crystal  space group  case  method  remark  result
CaIn₂SiO₆  Cc, #9  -2.4% biaxial strain in the (001) plane  r2SCAN  -  strain energy per atom 9.095 meV per atom; ⟨σ_∥⟩ (tension positive) -4.459 GPa
Sn₂HfF₈  C2/m, #12  +1.5% biaxial strain in the (001) plane  rev-vdW-DF2  -  strain energy per atom 1.109 meV per atom; ⟨σ_∥⟩ (tension positive) 0.888 GPa
MoSiGe  P3₂12, #153  +1.5% biaxial strain in the (11-20) plane, other dimensions held  PBEsol  -  strain energy per atom 9.453 meV per atom; ⟨σ_∥⟩ (tension positive) 7.071 GPa
HfTe₅  Cmcm, #63  -1.5% uniaxial strain along [100]  PET-MAD-S 1.6+D3(BJ) (machine-learned potential)  -  strain energy per atom 1.460 meV per atom; uniaxial stress (tension positive) -0.944 GPa
Ba₃Ta₂CrO₉  P3̄m1, #164  -1% uniaxial strain along [0001]  MACE-MPA-0 (machine-learned potential)  -  strain energy per atom 0.796 meV per atom; uniaxial stress (tension positive) -1.850 GPa
Ti₃TaCo₄Al₄  Pmm2, #25  +1% biaxial strain in the (001) plane, other dimensions held  EAM (force field)  doubtful: it relaxed to a cell whose proportions differ from the given one's by over 8%  strain energy per atom 2.532 meV per atom; ⟨σ_∥⟩ (tension positive) 2.649 GPa
Bi8Te3  R-3m  -1% uniaxial strain along [0001]  GFN1-xTB (tight binding)  -  strain energy per atom 0.339 meV per atom; uniaxial stress (tension positive) -0.335 GPa
beta-Li3PO4  Pmn21  -3% uniaxial strain along [100]  PET-OMat-S (machine-learned potential)  -  strain energy per atom 2.779 meV per atom; uniaxial stress (tension positive) -3.093 GPa